Simulation summary

[r2SCAN] Au4AgPt2 [P1]: average Bader volume per Pt atom = 17.3 Å³, average Bader volume per Ag atom = 14.8 Å³, average Bader volume per Au atom = 17.0 Å³
[r2SCAN] InMoNb14 [P4/mmm]: average Bader volume per Nb atom = 17.7 Å³, average Bader volume per Mo atom = 19.2 Å³, average Bader volume per In atom = 21.4 Å³